Computed values

3-fold V_O beside both dopants in (Al, Mg) co-doped polar HfO2 with Δμ(O) = −2 eV
functional: HSE06
depth of the first electron: 1.05 eV
optical depth of the first electron: 2.25 eV
correlation energy U: 0.135 eV
binding energy: 2.43 eV